1. Mg₅In (101̄0) surface in R32, rhombohedral, film thickness 9.5 Å: r²SCAN+SOC density of states within about 0.2 eV of the Fermi level 0.433 states/eV per atom
2. Ni₂Sn₃, (0001) slab, ~12 Å thick, outermost Sn replaced by Ge: MGGAC work function 4.85 eV